Computed values

Crystal  Space group  System  Theory  Remark  Total hafnium spin population [electrons]  Total indium spin population [electrons]  Total oxygen spin population [electrons]
monoclinic HfO2  P21/c  In on Hf's site, charge +1, spin 1, about C1 symmetry  DD-PBE0 on HSE06 geometries  a lower, rearranged state exists  -0.06  0.00  2.06